Simulation summary

## YSi2TaO8 (space group I-4m2)
DFT (LDA) results
average electron effective mass: 1.85 m_e